Simulation summary

TaWCrN3 in P3m1 / DFT (PBEsol) / volume: 9.6 Å³/atom
CsCl-type SiRu in Pm-3m, +1.6% biaxial strain parallel to (001) / PET-OMat-S (machine-learned potential) / volume: 13.0 Å³/atom